Simulation summary

gallium niobate [Pnc2, #30]; MS2; calculated energy gap 3.47 eV
Mg3SiO [Pm-3m]; HSEsol; calculated energy gap 0.00 eV
tin ditelluride [Pa-3, #205], relaxed from the pyrite structure; TPSS; calculated energy gap 0.00 eV
θ-tantalum nitride, -1.2% (10-10) biaxial strain; HSE06; calculated energy gap 0.00 eV; vs measured: unstrained TaN (ε, hexagonal B35): band gap 0 eV (a metal, no gap)